Simulation summary

[ωB97M-V//ωB97X-D3(BJ)] gas-phase dissociation GaCl3(SMe2)⁻ (in loosely held pieces) → GaCl2(SMe2)⁻ + Cl (remark: not checked against measurements): E_diss at 0 K = 2.93 eV
[ωB97M-V//ωB97X-D3(BJ)] gas-phase proton-transfer reaction MoOCl₄ + HCOOH → MoO(HCOO)Cl₃ + HCl (remark: this method missed its lab check on activation energies; the saddle lies below the separated products): activation enthalpy at 298 K relative to the separated reactants on the singlet surface = -10.6 kJ mol⁻¹
[transition-state theory on ωB97M-V//r2SCAN+rVV10] amorphous SiO₂ surface bearing 4.1 OH groups per nm², Mo(C6H6)2 adsorbed on a full inhibitor layer of (dimethylamino)trimethylsilane (bound by SiMe3(NMe2) + H* → SiC3H9* + C2H7N; 2.8 per nm²), less one molecule per cell,, 1.45 nm² cell, gas at 10 Pa (remark: not checked against measurements; a structure isn't fully relaxed; one patch of a glass that a learned potential made; the slab has a lower form; with estimated vibrations): log10 of the equilibrium fractional coverage by the intact molecule at 250 °C, ignoring reactions = -5.6
[spin-polarized r2SCAN+rVV10 on geometries relaxed without spin] tetragonal P4mm PbTiO₃(001) ferroelectric capacitor with V(001) electrodes under short-circuit boundary conditions, 16 cation planes thick, ending in TiO2 below and PbO above, bcc V strained to fit the film, abrupt single-domain model, at the bottom electrode (remark: the same calculation in r2SCAN+rVV10 missed its lab check; the electrode is strained by up to 7.9%; carriers spilled into the film in r2SCAN+rVV10, so barriers and fields reflect a pinned band edge, not the interface; sensitive to the k-mesh; includes any change in the interface's bonding): change in electron Schottky barrier height on polarization reversal (P away from minus toward the electrode) = 0.18 eV
[harmonic transition-state theory on RPBE//rev-vdW-DF2] dissociation of adsorbed CH₂OH into HCHO* and H* on Al-terminated θ-CuAl₂(001): log10(k_f/s⁻¹) at 200 °C = 8.2, log10(k_f/s⁻¹) at 300 °C = 8.9, log10(k_f/s⁻¹) at 400 °C = 9.5, log10 k_b (s⁻¹ per site, unit coverages) at 300 °C = 0.2
[rev-vdW-DF2] AlBr2 adsorbed on Al-terminated Al3Ti(110): net atoms-in-molecules (AIM) charge of the adsorbate = -0.73 e, adsorbate-induced work function change, one adsorbate per 1.4 nm² = 0.23 eV, top harmonic vibrational frequency of the adsorbed species = 339 cm⁻¹
[ωB97M-V//ωB97X-D3(BJ)] gas-phase dissociation SiCl(NHMe)⁺ → SiCl + NHMe⁺ (rearranged) (remark: not checked against measurements): E_diss at 0 K = 1.47 eV
[PBEsol] rutile TiO₂ supercell (16 formula units) containing 1 oxygen vacancy and 1 Sr substituting for Ti, lowest arrangement found, stress-free, space group Cm, the ideal rutile cell's axes a ≤ b, single domain at 0 K and fixed strain (remark: the same calculation in r2SCAN+rVV10 missed its lab check; the rutile cell is partly reconstructed; the rutile cell can't hold a distortion that may lower it; the cell is polar, so this may be a frozen ferroelectric's response; undoped rutile TiO2 comes out much too soft): isotropic average of the static dielectric tensor = 131, a-axis static dielectric constant = 104, total (electronic + ionic) dielectric constant along b = 104, c-axis static κ = 184
[ωB97X-D3(BJ)] gas-phase reaction Hf(CH3)2Cp2 + cyclo[CH2SiH2CH2SiH2] → Hf(CH2SiH2CH2SiH2(cyclo[CHCHCHCHCH]))(CH3)2Cp, second reactant: a molecular model of a carbosilane ring of two Si; surface modeled: a low-k organosilicate: Hf–C distance in the product (broken bond) = 5.06 Å, MBO of the broken Hf–C bond in the product = 0.00, Hf-C distance in the product (new bond) = 2.24 Å, Mayer's bond order for the new hafnium-carbon bond in the reaction product = 0.89, Si-C distance in the product (new bond) = 1.90 Å, Mayer's bond order for the new silicon-carbon bond in the reaction product = 0.91
[r2SCAN+rVV10] free-standing HfO₂ slab (parent phase: monoclinic P21/c, orientation: (100), cation layers: 3), bare (remark: not checked against measurements; it may have no barrier to the lower form; only metastable): average bond length of 2-fold coordinated O at the surface with the higher vacuum level = 1.97 Å, average net Bader charge of O with 2 cation neighbors at the face with the higher E_vac = -1.22 e, average bond length of 4-fold coordinated O at the surface with the higher vacuum level = 2.25 Å, average net Bader charge of O with 4 cation neighbors at the face with the higher E_vac = -1.37 e
[LAK on r2SCAN geometries] a-InGaZnO₄ (cooling rate 270 K/ps), O atom (bonded to 2 Ga and 1 Zn; 3.69 Å from the defect) at interstitial H (charge +1; as a hydroxyl; nearest metals Ga at 2.6 Å, Zn at 2.7 Å, In at 2.7 Å, In at 3.0 Å and In at 3.0 Å) (remark: such values missed their lab check; a learned potential made the glass; includes a lasting rearrangement of the glass): ¹⁷O NMR quadrupolar coupling parameter C_Q = 4.28 MHz
[r²SCAN] β-WB (space group Cmcm) (remark: not checked against measurements): S_F, summed over both spins = 42.6 Å⁻², ⟨v_F⟩ = 8.12 ×10⁵ m/s, electronic density of states at the Fermi energy, N(E_F) = 0.380 states/(eV atom)
[r2SCAN-D4//ωB97X-D3(BJ)] gas-phase ion-pair dissociation e⁻ + TiO(OH) → Ti(OH)⁺ + O⁻ + e⁻ (remark: not checked against measurements; an electronic state is unsure): thermochemical threshold at 0 K = 11.99 eV
[r2SCAN+rVV10] a free-standing (111) film of 5 cation layers cut from polar orthorhombic (Pca21) Hf0.5Zr0.5O2, polar axis c, Hf and Zr in alternate planes, with 2 × (O replaced by NH) on each face per 45 Å² cell (remark: not checked against measurements): interlayer relaxation between cation layers 1 and 2 relative to the bulk (numbered from the positive polar surface) = 0.2 %, interlayer relaxation between cation layers 2 and 3 relative to the bulk (numbered from the positive polar surface) = 0.6 %, interlayer relaxation between cation layers 3 and 4 relative to the bulk (numbered from the positive polar surface) = 0.6 %, interlayer relaxation between cation layers 4 and 5 relative to the bulk (numbered from the positive polar surface) = -1.8 %
[HSE06//r2SCAN+rVV10] initially bare Si0.5Ge0.5(100), with buckled dimers (p(2×2)), after adsorbing 3.3 F per nm², 1.23 nm² cell (remark: one random arrangement of the alloy; r2SCAN+rVV10 missed its lab check on level shifts): shift of the vacuum level from the unmodified surface, relative to the potential deep in the slab = 0.76 eV
[ωB97M(2)//PBE0-D3(BJ)] gas-phase reaction SiCl3(NEt2) → SiCl3 + NEt2 (remark: not checked against measurements): BDE_298 = 414.8 kJ mol⁻¹